Simulation summary

## freestanding (111)-oriented ZrO2 thin film 6 cation layers thick, cut from the ferroelectric orthorhombic Pca2_1 phase, polar axis c, with 1 × (OH⁻ added on the positive face and H⁺ added on the negative face), doped with 2 N for O and 1 O vacancy per 46 Å² cell, dopants in the outermost cation layer at the polarization's positive face
LDA on r2SCAN+rVV10 geometries results
remark: not checked against measurements; includes a lasting rearrangement of the host; sensitive to the arrangement of H
change on doping in the vacuum-level step (polarization's positive face minus polarization's negative face): -0.25 eV

## a free-standing (111) film of 6 cation layers cut from polar orthorhombic (Pca21) Hf0.5Zr0.5O2, polar axis c, Hf and Zr in alternate planes, 1×2 cell, with 2 × (OH⁻ added on the positive face and H⁺ added on the negative face), doped with 2 La for Hf and 1 O vacancy per 91 Å² cell, dopants in the middle layers
PBEsol on r2SCAN+rVV10 geometries results
remark: not checked against measurements; sensitive to the arrangement of H; its sign can depend on which middle layer the dopants took
change on doping in the vacuum-level step (polarization's positive face minus polarization's negative face): 0.01 eV

## freestanding AlN thin film with (0001) orientation and 7 cation layers derived from the wurtzite structure (P63mc), 2×2 cell, 3 pairs of OH⁻ (+ face) and H⁺ (− face), 1 Al → Ga per 33 Å² cell, dopants in the outermost cation plane at the − face
PBEsol on r2SCAN+rVV10 geometries results
remark: not checked against measurements; sensitive to the arrangement of H
change on doping in the vacuum-level step (polarization's positive face minus polarization's negative face): -0.02 eV

## vacuum-separated ZrO2 (101) slab containing 6 cation planes and constructed from the tetragonal structure (space group P42/nmc), indexed on a 3.6 × 3.6 × 5.2 Å cell, with 2 H2O taken up on each face, doped with 1 La for Zr and 1 interstitial H per 45 Å² cell, dopants in the second cation layer
PBEsol on r2SCAN+rVV10 geometries results
remark: not checked against measurements; sensitive to the arrangement of H
change on doping in the vacuum-level step (face near the dopants minus far face): 0.06 eV

## freestanding (111)-oriented HfO2 thin film 6 cation layers thick, cut from the ferroelectric orthorhombic Pca2_1 phase, polar direction c, 1×2 lateral cell, positive face capped with 2 OH⁻ and negative face with 2 H⁺, 2 Y atoms on the Hf sublattice and 1 vacant O site per 90 Å² cell, dopants confined to the outermost cation layer of the negative-polarity face
r2SCAN on r2SCAN+rVV10 geometries results
remark: not checked against measurements; sensitive to the arrangement of H
change on doping in the vacuum-level step (polarization's positive face minus polarization's negative face): 0.47 eV